Calculations on WNbTiN3 in P-6 with r2SCAN yield a density of states N(E) averaged over approximately EF ± 0.2 eV of 0.056 states/eV per atom. With DD-r2SCANH, we obtain for InBrI2 in P-1 a computed energy gap of 4.27 eV. With LAK, we obtain for CdMn2SnO6 in R3 a magnetic moment of 0.80 μB/atom. Calculations on AuSr2Sb in P4/mmm with LDA yield an isotropic aggregate VP of 3.481 km s⁻¹, a vt (polycrystal) of 1.925 km s⁻¹ and a Debye temperature (elastic) of 210.1 K.